DFT results

compound & system & theory & remark & (+4/+1) charge transition level above the VBM of amorphous InGaZnO$_{4}$ [eV] \\
\hline
C on O's site near the interface of amorphous SiO2 on amorphous InGaZnO4 (model 2) & 1.7 Å into the amorphous SiO2 from interface 1 & HSE06 & one site in one model; includes a wider rearrangement of the stack; an unsure charge correction; this method missed its lab check & 1.97 \\